Computed values

Sr5Ti4O13 (Ruddlesden-Popper), (001) film clamped to the lattice of SrMoO3, space group Cmc21, the ideal Ruddlesden-Popper cell's axes a ≤ b by LDA (remark: the same calculation in PBEsol on the r2SCAN+rVV10 structure missed its lab check) -> ε∞ along a 5.64, relative permittivity at optical frequencies for E ∥ b 5.64, cc component of the high-frequency dielectric tensor ε∞ 5.64
BeO (space group No. 186), (0001) intrinsic stacking fault with ...ABABCBCB... stacking by HSE06 on r2SCAN geometries (remark: not checked against measurements) -> fault energy per unit area 42.4 mJ/m²
gas-phase dissociation Hacnac → CH3NHC(CH)CH3 + CH3CO, parent molecule: 4-methylamino-3-penten-2-one by CCSD(T)//ωB97X-D3(BJ) (remark: not checked against measurements) -> ΔE_diss(0 K) 4.56 eV
Sc-doped antipolar orthorhombic Pbca ZrO2 with 6.25% Sc on the cation sites and 1.56% charge-compensating O vacancies on the O sites, film constrained in plane to the (001) net of the polar phase, biaxially strained by -2%, own lowest-energy orientation, alloy modeled by one Zr30Sc2O63 SQS by r2SCAN+rVV10 -> V/N_cation 33.64 Å^3, average in-plane stress (positive = tensile, negative = compressive) -0.2 GPa
WO2⁻ + NH2 channel of dissociative attachment to WO2(NH2) in the gas phase by B2GP-PLYP-D3(BJ)//ωB97X-D3(BJ) (remark: not checked against measurements; spin-contaminated) -> thermochemical reaction threshold ΔE(0 K) 2.70 eV
isolated Al atom on suspended single-layer h-BN containing a V_B, strained 6% biaxially in tension, initial adsorption site, periodic layer of 71 atoms per supercell by r2SCAN+rVV10 -> E_HOMO − E_vac (atom side) -6.18 eV, lowest unoccupied level relative to vacuum on the atom side -1.32 eV
alpha-quartz SiO2 (space group P3221), Ag on Si's site, charge -1, atom: Si with 4 O at 1.59 to 1.64 Å, 3.3 Å from the defect by r²SCAN -> net Bader charge on Si in the ground state 3.21 e, defect-induced change in the Bader charge on silicon -0.02 e
HF2⁻-mediated Si–Ge bond scission in the SiGe model cluster Si(GeH3)(OH)2-GeH3 in water, 3 added explicit waters, c(etchant) = 1 mol/L, along the associative path by ωB97M-V/SMD//B3LYP-D4 (remark: this method missed its lab check) -> electronic energy of the reactant complex relative to the isolated reactants -52.2 kJ mol⁻¹, relative electronic energy of TS1 (Si–F bond forming, separated reactants = 0) -17.7 kJ mol⁻¹, electronic energy change from the separated reactants to the first intermediate (adduct) -35.4 kJ mol⁻¹, ΔE_elec of the Si–Ge bond-breaking transition state TS2 vs. separated reactants -32.1 kJ mol⁻¹, electronic energy of IM2 (bond cleaved, new group attached to the centre) with respect to the isolated reactants -48.5 kJ mol⁻¹, electronic energy ΔE of the third TS (transfer of H) measured from the isolated reactants -15.3 kJ mol⁻¹
free pair of neutral beryllium and gold atoms, lowest of the calculated electronic states by scalar-relativistic r2SCAN -> ε_HOMO(R = 0.45 Å) -4.00 eV, ε_HOMO(R = 0.5 Å) -3.98 eV, ε_HOMO(R = 0.6 Å) -4.00 eV, ε_HOMO(R = 0.7 Å) -3.99 eV, ε_HOMO(R = 0.8 Å) -3.64 eV, ε_HOMO(R = 0.9 Å) -4.04 eV
O-vacancy defect near the interface of an amorphous ZrO2 film on amorphous Al2O3, distance to interface 2 = 3.1 Å, in a-Al2O3, Al coordination number 3, EF − E_VBM(a-ZrO2) = 0, μ from the O2 molecule by HISS (remark: one site in one model; the defect moves or rebonds away from this site; not converged with the cell's size; a lower structure may be missing; not checked against measurements) -> defect formation energy in charge state +2 -3.24 eV
baddeleyite-type HfO2, hafnium monovacancy (V(Hf)), spin state with total moment 1 μB for defect charge -1 and 0 μB for defect charge -2, metastable form of the defect at charge -2 by r²SCAN (remark: one charge is never the lowest (negative U)) -> mass-weighted lattice relaxation ΔQ between the -1 and -2 charge states 5.14 amu^½ Å, largest shift in atomic position between the relaxed -1 and -2 charge states 0.80 angstrom
hexagonal wurtzite Al0.67Sc0.33N(0001) slab between the Ti-terminated (111) surfaces of two TiN electrodes shorted together, 8 cation planes thick, ordered alloy with zigzag chains of the rarer cation, rock-salt TiN strained to fit the film, abrupt single-domain model, with 1 N added for each outermost cation at its top interface, polarized away from the top interface by HSE06 band edges on the r2SCAN+rVV10 line-up (remark: this method missed its lab check; the electrode is strained by up to 5.6%; an electrode reconstructed) -> electron SBH at the interface on the tail side of the polarization vector 2.42 eV, Schottky barrier for electrons ΦBn (P toward the contact) 1.98 eV, p-type Schottky barrier with polarisation pointing away from the interface 1.73 eV, Schottky barrier for holes ΦBp (P toward the contact) 2.17 eV
gaseous TaCl3(OEt), name: trichloro(ethoxo)tantalum by ωB97M-V without VV10//ωB97X-D3(BJ) -> molecular dipole moment 3.86 D
[WO3(C6H4O2)(H2O)]2− in water, octahedral, singlet, ligand bound by 2 phenolic O; ligand, in any protonation state: catecholate by B3LYP-D4/C-PCM with 12 explicit outer waters -> mean bond length from W to the ligand's phenolic O 2.110 Å, mean bond length ⟨W–O_oxo⟩ 1.790 angstrom, average W–O distance to the coordinated water molecules 2.339 angstrom, number of hydrogen bonds donated to outer-sphere water molecules 2, number of hydrogen bonds accepted from outer-sphere water molecules 8
clean (0001) facet of Ru, reaction Hf(NO3)4 → HfN4O12* (with its ring open) at a full inhibitor layer of aniline (bound by aniline → C6H6N* + ½ H2; 1.9 per nm²), less one molecule per cell,, slab cell with a surface area of 1.57 nm² by optB88-vdW//r2SCAN+rVV10 (remark: not checked against measurements; from a constrained structure, not a true saddle) -> ΔE‡ relative to the separated reactants -3.70 eV
ZrO2:(Gd,F) in the polar Pca2₁ phase, 12.5% cation-site Gd and 6.25% anion-site F, unstressed, one Zr28Gd4O60F4 special quasi-random structure, single-domain, long axis labelled 1, positive 3 along the polarization relative to the fluorite parent phase by HSE06 (remark: not checked against measurements) -> stress-form piezoelectric constant (e33) -1.19 C/m2, stress-form piezoelectric constant (e31) -1.76 C/m2, stress-form piezoelectric constant (e32) -1.42 C/m2, stress-form piezoelectric constant (e15) -0.28 C/m2, stress-form piezoelectric constant (e24) 0.57 C/m2
Si2N2O (space group Cmc21), interstitial B, in the lowest form on its migration path by PBEsol (remark: not checked against measurements) -> minimum eigenvalue of the elastic dipole tensor P(q = -1), electron chemical potential at the VBM (positive for a defect that expands the host) 3.2 eV, intermediate principal component of the defect elastic dipole in charge state -1, Fermi energy at the valence-band maximum, positive for a defect that expands the host 7.5 eV, largest elastic dipole eigenvalue at charge -1, Fermi energy at the valence-band maximum (positive if the lattice expands) 19.6 eV
amorphous oxide with a metal composition of In:Ga:Zn = 1:1:2, In atom (bonded to 6 O; 3.62 Å from the defect) at interstitial H (charge -1; as H on metal; nearest metals Zn at 1.7 Å, Ga at 1.7 Å, Zn at 2.9 Å, Zn at 3.0 Å and In at 3.3 Å) by LAK on r2SCAN geometries (remark: such values missed their lab check, which had only other elements; a learned potential made the glass; usually not the lowest form at this charge; includes a lasting rearrangement of the glass) -> ¹¹⁵In nuclear quadrupole coupling constant (C_Q) -178 MHz
RuSi (space group No. 221), isolated 1.24 nm thick (110) slab, at 300 K, for charge transport in the [1-10] direction in a slab of 6 atomic planes by r²SCAN (remark: not checked against measurements) -> ballistic conductance per unit width at E − EF = -0.2 eV 8.89 G₀/nm, ballistic conductance per unit width at E − EF = -0.1 eV 8.53 G₀/nm, ballistic conductance per unit width at E − EF = +0.1 eV 7.19 G₀/nm, ballistic conductance per unit width at E − EF = +0.2 eV 6.79 G₀/nm
a 3-layer stack of MoSe2 in AbA CaC AcA stacking, sites lettered from the bottom, anions in capitals by HSE06 on r2SCAN+rVV10 geometries (remark: not checked against measurements) -> CBM weight on layer 2 from the bottom 52 %, CBM weight on layer 3 from the bottom 31 %
fluorosilicate glass (SiOF) with 7% F (modelled as Si36F8O68), reaction Si-O + HCl → Si-Cl + H-O of one molecule with one Si-O bond, at one 1.59 Å bond picked as typical, with the attacked Si bonded to 1 F and 3 O, and the leaving O to 2 Si at an angle of 153° to the bond by transition-state theory on r2SCAN+rVV10 (remark: not checked against measurements; the glass is a bond-switching model; may be several orders of magnitude too high; rough, as the saddle's unstable mode wasn't resolved; the attacked bond doesn't fully break; no tunnelling or back reaction) -> log10 of the reaction rate constant k in s⁻¹ at 25 °C, starting from the molecular precursor state beside the bond -22.9, base-10 logarithm of the per-bond reaction rate in s⁻¹ under equilibrium with the gas phase (p = 1 bar, T = 25 °C) -25.2
the reaction Ni(Me-amd)2* → Ni(CH3NC(CH3)NCH2)(Me-amd)* + H* on Al/Ni-terminated NiAl(110), Me-amd: N,N'-dimethylacetamidinate by rev-vdW-DF2 (remark: this method missed its lab check) -> ETS − EIS, with the adsorbed reactant as initial state 1.11 eV, transition-state energy relative to the gas-phase reactant -2.23 eV
clean rutile SnO2(110) surface, reaction Sn* + HCOOH(g) → Sn(HCOO)* + H* (on O) at a top Sn atom (originally bonded to 5 O), A = 1.29 nm² per surface cell by ωB97M-V//r2SCAN+rVV10 (remark: not checked against measurements; sensitive to the slab's thickness) -> reaction energy of the ligand's uptake -3.19 eV
SnO2 (P42/mnm) heavily doped with Ta to 1.1×10²¹ cm⁻³ (4.17% substitution of Sn), periodically repeated neutral dopants, lattice constants fixed at the undoped r2SCAN values, no SOC by LAK on r2SCAN geometries (remark: the same calculation in HSE06 missed its lab check) -> calculated ΔEg (undoped host, same electron density, jellium background) -0.002 eV, optical band gap widening (undoped host, same electron concentration, jellium background) 1.446 eV, optical effective mass of the undoped host with the same number of electrons added in a jellium background 0.407 mₑ, unscreened free-carrier plasma energy of the undoped crystal with as many electrons and a uniform neutralising background 1.97 eV